First-principles data

| compound | symmetry | functional | result |
|---|---|---|---|
| Pt2CdSb | Pbcm | r2SCAN+rVV10 | atomic volume 20 Å3/atom |
| Mg4ZnS5 | I-4m2 | HSE06 | computed electronic band gap 4.2 eV |
| ZnHfF6 | R-3 | r2SCAN+rVV10 | energy separation to the next conduction band at the CBM 0.97 eV; minimum energy spacing between the highest and second-highest valence bands near the band edge 0.00 eV; smallest principal effective mass of holes 3.33 m_0; hole effective mass in the heaviest direction 3.44 m_0; energy separation between the VBM and the opposite-spin valence band edge 0.00 eV; VB1–VB2 splitting at the VBM 0.08 eV |
| Mg32Si15C | Im-3m | r2SCANh | computed electronic band gap 0.7 eV |